Calculated properties

Ta3Pd2 in No. 139 / LDA+SOC (remark: doubtful: it includes the strain energy of another functional's geometry) / formation energy -0.29 eV per atom
Cs4SeSO6 in No. 156 / DFT (r2SCAN) / formation energy -1.75 eV per atom
RuWPt4Al8 in No. 12 / OFR2 / formation energy -0.77 eV per atom
SnSTe in No. 26 / HSE06+D3(BJ) (remark: doubtful: it includes the strain energy of another functional's geometry) / formation energy -0.31 eV per atom